At the DFT (PBEsol) level, As substituting for Sb (site 1 of 3) in Ga7P4Sb3 [Cm] (1 in 9) shows an energy of substitution of -0.65 eV.
At the DFT (PBEsol) level, V substituting for Nb in fergusonite YNbO4 [C2/c] (1 in 4) shows an energy of substitution of 1.32 eV.
At the hybrid DFT (HSE06) level, a substitutional Ti impurity at the Al site in chalcopyrite silver aluminum sulfide [I-42d, #122] (1 in 8) (remark: doubtful: it includes the strain energy of another functional's geometry) shows an energy of substitution of -0.16 eV.
At the hybrid DFT (HSE06) level, a substitutional Fe impurity at the Ru site in Al1 Ru2 Si1 [P4/mmm, #123] (1 in 16) shows an energy of substitution of 2.08 eV.
At the DFT (r2SCAN) level, a substitutional Fe impurity at the Ni site in Ba3 Ca1 Ni1 [R-3m, #166] (1 in 7) shows an energy of substitution of 1.30 eV.
At the PET-OMat-S+D3(BJ) (machine-learned potential) level, a substitutional Zr impurity at the Y site (9-fold site) in I3 Y2 [C2/m, #12] (1 in 12) shows an energy of substitution of 1.14 eV.
At the OFR2 level, Zr substituting for Ti in SrTiIr [P4/nmm] (1 in 8) (remark: doubtful: it includes the strain energy of another functional's geometry) shows an energy of substitution of 0.13 eV.
At the DFT (r2SCAN) level, a substitutional Ga impurity at the B site (site 2 of 3) in B3 K1 S5 [P1, #1] (1 in 12) shows an energy of substitution of -0.08 eV.
According to DFT (LDA), a substitutional Se impurity at the Br site in Be1 Br3 Cs1 [R3m, #160] (1 in 27) (remark: doubtful: it includes the strain energy of another functional's geometry) has an energy of substitution of 2.98 eV.
At the TM level, a substitutional Sn impurity at the Ga site (11-fold site) in Ga4 Mg7 [P-6m2, #187] (1 in 12) (remark: doubtful: it includes the strain energy of another functional's geometry) shows an energy of substitution of -0.07 eV.
At the r2SCAN+D3(BJ) level, a substitutional Zr impurity at the Nb site (site 1 of 2) in niobium trisulfide-I [P-1, #2] (1 in 8) shows an energy of substitution of -1.46 eV.
At the DFT (PBEsol) level, a substitutional Pd impurity at the Ge site in scheelite zirconium germanate (1 in 4) shows an energy of substitution of 5.38 eV.
At the DFT (r2SCAN) level, a substitutional In impurity at the Ge site in germanium dioxide [Pnma, #62] (1 in 8) shows an energy of substitution of 2.93 eV.
According to DFT (r2SCAN), a substitutional Nb impurity at the Ga site in hexagonal gallium phosphide (1 in 18) has an energy of substitution of 1.53 eV.
At the DFT (PBEsol) level, a substitutional Zn impurity at the Pt site in skutterudite BaPt4Ge12 (1 in 8) (remark: doubtful) shows an energy of substitution of 1.67 eV.
According to r2SCAN+rVV10, a substitutional Co impurity at the Mg site in Mg1 O3 V1 [Cmcm, #63] (1 in 6) has an energy of substitution of 4.05 eV.
According to r2SCAN+rVV10, Re substituting for Ni in ZrNi2Si2 [I4/mmm] (1 in 10) has an energy of substitution of 1.35 eV.
According to rVV10, As substituting for Se (site 1 of 3) in TaSn3S4Se4 [Pm] (1 in 8) has an energy of substitution of 0.95 eV.
At the DFT (PBEsol) level, a substitutional Pb impurity at the Al site in Al2 C1 [P63/mmc, #194] (1 in 36) shows an energy of substitution of 2.86 eV.
At the PET-OMat-S (machine-learned potential) level, a substitutional Sb impurity at the vanadium site in S2 Te2 V1 W1 [P-6m2, #187] (1 in 4) (remark: doubtful: it includes the strain energy of another functional's geometry) shows an energy of substitution of 3.17 eV.
According to DFT (PBEsol), In substituting for Cu (site 3 of 3) in eta2-AlCu [C2/m] (1 in 15) has an energy of substitution of 2.19 eV.
According to DFT (PBEsol), a substitutional Ta impurity at the Hf site in Cu4 Hf1 Sc5 [P4/mmm, #123] (1 in 4) has an energy of substitution of 0.39 eV.
According to PET-OMat-S (machine-learned potential), a substitutional Cd impurity at the Au site in Au1 Bi1 Ca1 [Cmc21, #36] (1 in 8) has an energy of substitution of 0.72 eV.
At the PET-OMat-S (machine-learned potential) level, a substitutional Cl impurity at the I site in H4 I1 Na1 O2 [P-1, #2] (1 in 6) shows an energy of substitution of -0.88 eV.
According to r2SCAN+D3(BJ), a substitutional Al impurity at the Si site (next to 4 Ir and 1 Si) in Ir3 La2 Rh1 Si4 [C222, #21] (1 in 12) has an energy of substitution of 0.38 eV.
At the hybrid DFT (HSE06) level, a substitutional Bi impurity at the Ru site in Ca1 O6 Ru1 Sr2 [P21/c, #14] (1 in 4) (remark: doubtful: it includes the strain energy of another functional's geometry) shows an energy of substitution of 1.47 eV.
According to BEEF-vdW, a substitutional Cl impurity at the Te site in chalcopyrite copper gallium telluride [I-42d, #122] (1 in 16) (remark: doubtful: it includes the strain energy of another functional's geometry) has an energy of substitution of 0.18 eV.
According to DFT (LDA), a substitutional Zn impurity at the Si site in Al3 Fe1 Si2 [Pbcn, #60] (1 in 8) has an energy of substitution of 0.58 eV.
At the BEEF-vdW level, a substitutional Pb impurity at the Si site (9-fold site) in Ba1 Rh6 Si4 [P-6m2, #187] (1 in 12) (remark: doubtful: it includes the strain energy of another functional's geometry) shows an energy of substitution of 3.56 eV.
At the r2SCAN+rVV10 level, a substitutional Zn impurity at the Al site in Al1 Fe1 La2 O6 [C2/m, #12] (1 in 4) (remark: not the ground state; doubtful: it includes the strain energy of another functional's geometry) shows an energy of substitution of 5.26 eV.
At the PET-MAD-S 1.6 (machine-learned potential) level, a substitutional P impurity at the Se site (site 1 of 6) in Cd1 Se6 Zn5 [Cm, #8] (1 in 18) shows an energy of substitution of 1.61 eV.
At the DFT (PBEsol) level, a substitutional Si impurity at the Bi site in Ba1 Bi3 [Pm-3m, #221] (1 in 24) (remark: doubtful: the cell's symmetry or starting geometry may have kept it from a lower structure) shows an energy of substitution of 1.40 eV.